Computed values

When ScBi<sub>2</sub>SbSe<sub>6</sub> [Cm] is calculated with HSE06+D3, the mean electron mass is 0.27 m_e.